{"compound": "ScInGa₂O₆", "space_group": "R3, #146", "method": "LDA", "calculated smallest direct gap [eV]": 3.062}